| Formula | Case | Theory | Remark | Result |
|---|---|---|---|---|
| clean (110) facet of Cu | MoCl5 adsorbed on a full inhibitor layer of aniline (bound by aniline → C6H6N* + ½ H2; 3.7 per nm²), 1.08 nm² surface unit cell, gas-phase pressure of 10 Pa | transition-state theory on optB88-vdW//r2SCAN+rVV10 | not checked against measurements; each molecule is taken to wait as the bound ion; it binds more strongly between the inhibitors; the adsorbed precursor is ionized, so this holds only at about one per cell; with estimated vibrations | log10 θ_mol,eq (fractional, non-reactive) at 400 °C -3.2 |
| bare TiN(100) | dicobalt hexacarbonyl tert-butylacetylene adsorbed on a full inhibitor layer of butanethiol (bound by BuSH → C4H9S* + ½ H2; 5.6 per nm²), less one molecule per cell,, 1.78 nm² cell, gas at 10 Pa | transition-state theory on r2SCAN+rVV10 | not checked against measurements; its electronic state is in doubt; the reference layer relaxed to a lower form; with estimated vibrations | log10 θ_mol,eq (fractional, non-reactive) at 250 °C -10.1 |
| methylated amorphous SiO2 (a model of SiOCH), with 2.8 Si-CH3 and 1.4 OH per nm², carrying the product of O-H* + Mo(cht)(CO)3 → O-Mo(CO)3(cht·H)* | H2 adsorbed, 1.45 nm² surface unit cell, gas-phase pressure of 10 Pa | transition-state theory on optB88-vdW//r2SCAN+rVV10 | not checked against measurements; one patch of a glass that a learned potential made; the precursor's own reaction is doubtful; the slab may have a lower form | log10 θ_mol,eq (fractional, non-reactive) at 250 °C -7.6 |
| hydroxylated wurtzite ZnO(0001), with 5.6 bridging OH per nm² | MoO2Cl2 adsorbed on a full inhibitor layer of butanethiol (bound by BuSH + OH* → C4H9S* + H2O; 5.5 per nm²), less one molecule per cell,, 1.44 nm² cell, gas at 10 Pa | transition-state theory on r2SCAN+rVV10 | not checked against measurements; it binds more strongly between the inhibitors; rates may be too high at low temperature; the polar slab has an unscreened field; with estimated vibrations | log10 θ_mol,eq (fractional, non-reactive) at 400 °C -10.3 |
| clean (110) facet of W | tricarbonyl(cycloheptatriene)molybdenum adsorbed on a full inhibitor layer of butanethiol (bound by BuSH → C4H9S* + ½ H2; 6.1 per nm²), 1.48 nm² surface unit cell, gas-phase pressure of 10 Pa | transition-state theory on optB88-vdW//r2SCAN+rVV10 | not checked against measurements; its electronic state is in doubt; with estimated vibrations | log10 θ_mol,eq (fractional, non-reactive) at 250 °C -9.4 |
| amorphous Si3N4 with 4.3 NH2 and 4.3 NH per nm² | tricarbonyl(trimethylenemethane)ruthenium adsorbed on a full inhibitor layer of pinacolborane (bound by HBpin + H* → BC6H12O2* + H2; 1.7 per nm²), less one molecule per cell,, 1.16 nm² cell, gas at 10 Pa | transition-state theory on r2SCAN+rVV10 | not checked against measurements; one patch of a glass that a learned potential made; the slab has a lower form; with estimated vibrations | log10 θ_mol,eq (fractional, non-reactive) at 250 °C -6.8 |
| bare Ru(0001) | TiBr4 adsorbed on a full inhibitor layer of (dimethylamino)trimethylsilane (bound by SiMe3(NMe2) → SiC5H14N* + ½ H2; 1.9 per nm²), 1.57 nm² cell, gas at 10 Pa | transition-state theory on r2SCAN+rVV10 | not checked against measurements; it binds more strongly between the inhibitors; the adsorbed precursor is ionized, so this holds only at about one per cell; with estimated vibrations | log10 θ_mol,eq (fractional, non-reactive) at 400 °C -6.5 |
| wurtzite-type CoO(0001) surface with a bridging OH coverage of 5.7 nm⁻² (model of the native oxide of Co) | MoO2Cl2 adsorbed on a full inhibitor layer of acetylacetone (enol) (bound by Hacac + OH* → C5H7O2* + H2O; 2.8 per nm²), less one molecule per cell,, 1.40 nm² surface unit cell, gas-phase pressure of 10 Pa | transition-state theory on HSE06-D3(BJ)//r2SCAN+rVV10 | not checked against measurements; with estimated vibrations | log10 θ_mol,eq (fractional, non-reactive) at 400 °C 0.0 |
| a-HfO₂ with an OH site density of 6.7 sites/nm² | H2O adsorbed on a full inhibitor layer of isopropanol (bound by iPrOH + OH* → C3H7O* + H2O; 5.0 per nm²), 1.19 nm² surface unit cell, gas-phase pressure of 10 Pa | transition-state theory on rev-vdW-DF2//r2SCAN+rVV10 | r2SCAN+rVV10 missed its lab check on layers' densities and losses; one patch of a glass that a learned potential made | log10 θ_mol,eq (fractional, non-reactive) at 250 °C -5.7 |
| amorphous WO3 with 4.1 OH per nm² (a model of tungsten's native oxide), carrying the product of O-H* + MoCp2H2 → O-MoH2(C5H5)* + CpH | H2 adsorbed, 1.46 nm² surface unit cell, gas-phase pressure of 10 Pa | transition-state theory on HSE06-D3(BJ)//r2SCAN+rVV10 | not checked against measurements; one patch of a glass that a learned potential made | log10 θ_mol,eq (fractional, non-reactive) at 250 °C -7.8 |
| Si(100)-(2×1), with one H on each dimer atom, carrying the product of Si-H* + MoCp2H2 → Si-MoH2(C5H5)* + CpH | H2 adsorbed, 1.18 nm² surface unit cell, gas-phase pressure of 10 Pa | transition-state theory on HSE06-D3(BJ)//r2SCAN+rVV10 | not checked against measurements; the precursor's own reaction is doubtful | log10 θ_mol,eq (fractional, non-reactive) at 250 °C -6.3 |
| amorphous MoO3 with 4.1 OH per nm² (a model of molybdenum's native oxide) | bis(ethylcyclopentadienyl)ruthenium adsorbed on a full inhibitor layer of aniline (bound by aniline + OH* → C6H6N* + H2O; 2.7 per nm²), 1.46 nm² cell, gas at 10 Pa | transition-state theory on r2SCAN+rVV10 | not checked against measurements; one patch of a glass that a learned potential made; with estimated vibrations | log10 θ_mol,eq (fractional, non-reactive) at 250 °C -6.2 |
| hydroxylated hexagonal La2O3(0001), with 10.0 OH per nm² | tricarbonyl(trimethylenemethane)ruthenium adsorbed, 1.20 nm² cell, gas at 10 Pa | transition-state theory on optB88-vdW//r2SCAN+rVV10 | not checked against measurements; includes a rearrangement of the surface; the slab has a lower form; the surface has many forms, and lower ones may exist | log10 θ_mol,eq (fractional, non-reactive) at 250 °C -6.3 |
| Mo(110) with a (2×1) overlayer of 0.5 ML O in threefold hollow sites | MoO2Cl2 adsorbed on a full inhibitor layer of butanethiol (bound by BuSH → C4H9S* + ½ H2; 5.0 per nm²), 1.82 nm² surface unit cell, gas-phase pressure of 10 Pa | transition-state theory on optB88-vdW//r2SCAN+rVV10 | not checked against measurements; with estimated vibrations | log10 θ_mol,eq (fractional, non-reactive) at 400 °C -7.5 |
| clean, unfunctionalized surface of amorphous Al₂O₃ | bis(cyclopentadienyl)ruthenium adsorbed, 1.11 nm² surface unit cell, gas-phase pressure of 10 Pa | transition-state theory on r2SCAN+rVV10 | includes a rearrangement of the surface; one patch of a glass that a learned potential made | log10 θ_mol,eq (fractional, non-reactive) at 250 °C -2.6 |
| amorphous Ta₂O₅ surface of 4.7 OH/nm² carrying the O-MoOF₃* product of the MoOF₄ step O-H* + MoOF₄ → O-MoOF₃* + HF | H2 adsorbed, 1.27 nm² surface unit cell, gas-phase pressure of 10 Pa | transition-state theory on ωB97M-V//r2SCAN+rVV10 | not checked against measurements; one patch of a glass that a learned potential made; the precursor's own reaction is doubtful; the slab has a lower form | log10 θ_mol,eq (fractional, non-reactive) at 250 °C -7.0 |